When H at an interstitial site in Ca2PtSnO6 in P2_1/c is calculated with r2SCAN with HSE06 band edges, the no-phonon line energy for hole trapping by the defect in charge state 0 is 2.01 eV, the Franck–Condon relaxation energy on hole trapping by the 0 charge state is 0.85 eV, the average phonon energy for hole capture in charge state 0 is 62 meV, the lower bound to the Huang-Rhys S factor for hole capture at a centre in charge state 0 is 13.7, the classical nonradiative hole-trapping barrier (defect charge 0 before capture) is 0.39 eV and the PL band maximum ħω_max for radiative capture of a VBM hole in charge state 0 is 1.16 eV.

When V on Hf's site in 1T-HfS2 in P-3m1 is calculated with HSE, the zero-phonon energy for electron capture at a centre of charge 0 is 1.46 eV, the lattice reorganization energy λ (e⁻ capture, initial q = 0) is 0.47 eV, the mean energy of the phonons coupled to electron capture by a center of charge 0 is 37 meV, the HR factor S, lower limit (e⁻ capture, charge state 0) is 12.9, the classical electron capture barrier ΔEb (initial charge 0) is 0.51 eV and the luminescence peak if a centre of charge 0 captures an electron radiatively is 0.98 eV.

When Ni on the Ba site in tetragonal BaTiO3 in P4mm is calculated with HSE (remark: By its imaginary polar vibration the perfect crystal would distort at 0 K, and these numbers are for the undistorted form), the zero-phonon energy for electron capture at a centre of charge +1 is 2.06 eV, the lattice reorganization energy λ (e⁻ capture, initial q = +1) is 0.93 eV, the mean energy of the phonons coupled to electron capture by a center of charge +1 is 72 meV, the HR factor S, lower limit (e⁻ capture, charge state +1) is 12.9, the classical electron capture barrier ΔEb (initial charge +1) is 0.34 eV and the luminescence peak if a centre of charge +1 captures an electron radiatively is 1.12 eV.

We ran r2SCAN+rVV10 with HSE06 band edges on Mg on the Dy site in Cs3Tb2DyS6 in C2/m (remark: further charges may be stable) and found that its zero-phonon energy for electron capture at a centre of charge 0 is 2.35 eV, its lattice reorganization energy λ (e⁻ capture, initial q = 0) is 0.82 eV, its mean energy of the phonons coupled to electron capture by a center of charge 0 is 25 meV, its HR factor S, lower limit (e⁻ capture, charge state 0) is 32.6, its classical electron capture barrier ΔEb (initial charge 0) is 0.71 eV and its luminescence peak if a centre of charge 0 captures an electron radiatively is 1.53 eV.